r²SCAN gives the (010) surface of Sr6Ge2OS (P21/c) a surface energy of 0.54 J/m2.

PBEsol gives a hexagonal NbPd₃(0001) slab (P6₃/mmc) a surface energy of 1.91 J/m2.

r²SCAN gives an orthorhombic InGa₃Sb₃As(1 0 0) slab (Pmn2₁) a surface energy of 0.45 J/m2.

r²SCAN predicts that a hexagonal Hf₈In₄N₅(0001) slab (P-6m2) has a surface energy of 0.94 J/m2.

r²SCAN gives a monoclinic CaY₇Ag₂GeSi₆As₃(1 0 -1) slab (Cm) a surface energy of 1.08 J/m2.

r2SCAN+rVV10 predicts that a monoclinic Mg₂InAl₃Te₄Se₄(1 1 0) slab (P2) has a surface energy of 0.56 J/m2.

r²SCAN gives an orthorhombic SrBiZnVO₆(1 0 0) slab (Pnma) a surface energy of 0.67 J/m2.

r²SCAN gives an orthorhombic Ta₄BeSi₃As₄(0 0 1) slab (Amm2) a surface energy of 0.87 J/m2.

r²SCAN predicts that an orthorhombic Sr₂BiVO₆(2 2 1) slab (Cmc2₁) has a surface energy of 0.67 J/m2.

r²SCAN gives a cubic Mg₆GeO₈(3 1 1) slab (Fm-3m) (remark: may be polar) a surface energy of 2.16 J/m2.

r²SCAN predicts that the (101) surface of Cr2B (Fddd) has a surface energy of 3.19 J/m2.

r2SCAN+D4 predicts that the (011) surface of LiC32O4N2H33 (P1) has a surface energy of 0.10 J/m2.

r²SCAN gives the (10-10) surface of MnAuS2 (P-6m2) a surface energy of 0.33 J/m2.

r²SCAN predicts that a hexagonal BaAg₃₅(11-20) slab (P-6m2) (remark: perhaps lowered by a distortion) has a surface energy of 0.74 J/m2.

r2SCAN+rVV10 gives a (0 0 1)-oriented surface of monoclinic Pd₂(SeO₃)(TeO₃) (Pm) (remark: may be polar) a surface energy of 0.33 J/m2.

r²SCAN predicts that a monoclinic Sr₂Si₃O₈(1 0 0) slab (P2₁) has a surface energy of 0.85 J/m2.

r²SCAN gives a (1 1 0)-oriented surface of monoclinic Al₂S₃ (aluminium sulfide) (Cc) (remark: may be polar) a surface energy of 0.55 J/m2.

r2SCAN+rVV10 gives a (3 1 1)-oriented surface of cubic MgF₂ (magnesium fluoride) (Fd-3m) a surface energy of 0.34 J/m2.

r2SCAN+rVV10 gives an orthorhombic CsAgZrTe₂S(1 3 0) slab (Cmcm) a surface energy of 0.41 J/m2.

r2SCAN+rVV10 gives a cubic CsTlF₃(1 1 1) slab (Fm-3m) a surface energy of 0.26 J/m2.

r²SCAN gives the (104) surface of ThCu2Si2 (I4/mmm) a surface energy of 1.47 J/m2.

r²SCAN predicts that a cubic Ba₂Si₂Te(2 1 0) slab (Fd-3m) (remark: perhaps lowered by a distortion) has a surface energy of 0.30 J/m2.

r²SCAN predicts that the (10-12) surface of Ta4SiC3 (P63/mmc) has a surface energy of 2.29 J/m2.

r2SCAN+rVV10 predicts that the (101) surface of ScZr2Ru4Bi (I4/mmm) has a surface energy of 2.13 J/m2.